1. InGaZnO₄ (space group R3m) with 4% Ti substitution on the In sublattice (4.9×10²⁰ cm⁻³), Ga and Zn on separate crystal planes, periodically arranged neutral dopants, cell fixed to the undoped r2SCAN one, spin-orbit interaction omitted: TASK on r2SCAN geometries (remark: not checked against measurements; dopant states pin the Fermi level, so the carrier count is an estimate) mean energy of the third-lowest Ti d level in the conduction band (above the valence band edge) 5.50 eV, bottom of the third-lowest Ti d level in the conduction band (above the valence band edge) 5.33 eV, top of the third-lowest Ti d level in the conduction band (above the valence band edge) 5.66 eV, filling of the third-lowest Ti d level in the conduction band 0.0 %, share on Ti of the third-lowest Ti d level in the conduction band 47 %